Calculated properties

compound, symmetry, system, functional, result
RbK3Na2As2, "P3m1, no. 156", "(11-20) slab, 5.3 Å thick layer", HSE06 hybrid DFT, nearest-neighbor distance averaged over all atoms 3.133 Å; slab thickness d between the centres of the outermost atoms 3.551 Å; minimum interatomic distance 2.785 Å
TiP2S6, "R3, no. 146", "sheet, 1L nanosheet", HSE06+D3, nearest-neighbor distance averaged over all atoms 2.067 Å; geometric thickness (center to center of the outermost atoms) 3.216 Å; lattice parameter along the a axis 6.015 Å